Simulation summary

monoclinic FrAsSe3 [P2_1] was studied in PET-MAD-S 1.6 (machine-learned potential), where its formation energy equals -0.59 eV/atom.
tetragonal CdZn2STe2 [I-4m2] was studied in r2SCAN+D3(BJ)-ATM, where its formation energy equals -0.62 eV/atom.
orthorhombic Y3CTe [Cmcm] was studied in PET-MAD-S 1.6 (machine-learned potential), where its formation energy equals -0.94 eV/atom.
Within r2SCAN meta-GGA, orthorhombic PtPd5Cu6 [Cmmm] is found to have a formation energy of -0.13 eV/atom.
Within DFT-LDA, tetragonal Sc5ZrAu4 [P4/mmm] (remark: doubtful: it includes the strain energy of another functional's geometry) is found to have a formation energy of -0.65 eV/atom.
Within r2SCAN+rVV10, tetragonal Pd4NiIn5 [P4/mmm] is found to have a formation energy of -0.49 eV/atom.
monoclinic PdAu3In2 [C2/m] was studied in HSE06 hybrid DFT (remark: doubtful: it includes the strain energy of another functional's geometry), where its formation energy equals -0.26 eV/atom.
Within r2SCAN+SOC, hexagonal Be2Hf [P6/mmm] (remark: doubtful: it includes the strain energy of another functional's geometry) is found to have a formation energy of -0.20 eV/atom.
Within DFT-LDA, Zr6PtPd [I4/mmm] (remark: doubtful: it includes the strain energy of another functional's geometry) is found to have a formation energy of -0.45 eV/atom.
Within DFT (PBEsol), monoclinic Zr5TaRu8AlGa [P2/m] is found to have a formation energy of -0.63 eV/atom.
Within optB86b-vdW, hexagonal BaPt [P6_3/mmc] (remark: doubtful: it includes the strain energy of another functional's geometry) is found to have a formation energy of -0.81 eV/atom.
Mg3Y3Ir2Au [P-62m] was studied in PET-MAD-S 1.6 (machine-learned potential), where its formation energy equals -0.73 eV/atom.
Within DFT-LDA, Ti5Zn4Al [P4/mmm] (remark: doubtful: it includes the strain energy of another functional's geometry) is found to have a formation energy of -0.26 eV/atom.
La2AgAs [Cmcm] was studied in DFT (PBEsol), where its formation energy equals -0.78 eV/atom.
Within SCAN, In2NbVO8 [I-4] is found to have a formation energy of -2.40 eV/atom.
Within r2SCAN meta-GGA, RuIrCo3 [Imm2] (remark: doubtful: it includes the strain energy of another functional's geometry) is found to have a formation energy of 0.18 eV/atom.
A freestanding sheet of monoclinic Sn4PtS3Se7 [Cm] (1 ML) was studied in rVV10, where its formation energy equals -0.26 eV/atom.
tetragonal ordered Hg0.5Mg0.5Se [I-42d] was studied in DFT (PBEsol), where its formation energy equals -0.69 eV/atom.
Within HSE06 hybrid DFT, hexagonal AuZn5 [P-62m] is found to have a formation energy of -0.14 eV/atom.
Within HSE06 hybrid DFT, monoclinic Ge2SbTeSe2 [Pm] (remark: doubtful: it includes the strain energy of another functional's geometry) is found to have a formation energy of -0.07 eV/atom.
orthorhombic VFe2SnPb2 [Amm2] was studied in DFT (PBEsol), where its formation energy equals 0.21 eV/atom.
trigonal Y3PS2 [P-3m1] was studied in DFT (PBEsol), where its formation energy equals -2.03 eV/atom.
monoclinic KZrO3 [C2/m] was studied in AM05 (remark: doubtful: it includes the strain energy of another functional's geometry), where its formation energy equals -2.47 eV/atom.
Within PET-OMat-S (machine-learned potential), monoclinic RbTl2ClBr2 [Cm] is found to have a formation energy of -1.35 eV/atom.
rhombohedral Mn2Cr3AlSe8 [R-3m] was studied in HSE06 hybrid DFT, where its formation energy equals -0.98 eV/atom.
CuTaNbSb3 [I212121] was studied in DFT (PBEsol), where its formation energy equals -0.18 eV/atom.
Within BLYP, Zr3Ti3CoSe2 [P-62m] (remark: doubtful: it includes the strain energy of another functional's geometry) is found to have a formation energy of -0.63 eV/atom.
PtPdNi2Si3Ge [Pm] was studied in LAK (remark: doubtful: it includes the strain energy of another functional's geometry), where its formation energy equals -0.34 eV/atom.
Within MACE-MPA-0 (machine-learned potential), orthorhombic ScMo2Al2In2 [Imm2] is found to have a formation energy of -0.10 eV/atom.
orthorhombic Ti7VSi8 [Pmmm] was studied in DFT (PBEsol), where its formation energy equals -0.59 eV/atom.
Within HSE06 hybrid DFT, orthorhombic Ta2TiCr3P3 [Amm2] is found to have a formation energy of -0.61 eV/atom.
orthorhombic BaSrCa2Sb2O [Imm2] was studied in r2SCAN meta-GGA, where its formation energy equals -1.83 eV/atom.